According to DFT-PBEsol, rhombohedral CaAgCl6 [R-3m] has a computed Eg of 0.00 eV. According to DFT-r2SCAN, rorisite (CaFCl) [P4/nmm] has a computed Eg of 6.28 eV. At the DFT-r2SCAN level, trigonal PbHgSeTe [P3m1] (remark: doubtful) shows a computed Eg of 0.24 eV. At the PBE0 level, tetragonal Mg2CuScS4 [I-42m] shows a computed Eg of 3.92 eV. According to WC, rhombohedral LiLa2FeO6 [R-3] (-0.75% [0001] uniaxial strain) (remark: not the ground state) has a computed Eg of 0.68 eV. According to CAM-B3LYP, cubic CoPSe [P213] (lattice parameters set to CoPS values) has a computed Eg of 4.43 eV. According to DFT (LDA), monoclinic Ti2Re2S7Te [Pm] has a computed Eg of 0.00 eV. At the OFR2 level, trigonal Nb4Si2BC [P312] shows a computed Eg of 0.00 eV. According to DFT (LDA), cubic Ba2FePbO6 [Fm-3m] (12 GPa) (remark: not the ground state) has a computed Eg of 0.00 eV. At the PBEsol+D3(BJ) level, trigonal Hg2Zn2SeTe3 [P3m1] shows a computed Eg of 0.00 eV. At the HSE12 level, Na2Sb2SeS3 [C2/m] shows a computed Eg of 1.66 eV. At the DFT-HSE06 level, monoclinic La4Zn4InGa3 [Pm] shows a computed Eg of 0.00 eV. At the AM05 level, hexagonal NbNi3Ge2 [P63/mmc] shows a computed Eg of 0.00 eV. According to CAM-B3LYP, triclinic C2H4FNS [P-1] (1 GPa) has a computed Eg of 7.02 eV. According to GW (G0W0 from HSE06), hexagonal BaCaSbH [P63mc] has a computed Eg of 2.78 eV. According to AM05, triclinic CdS2O7 [P-1] has a computed Eg of 4.30 eV.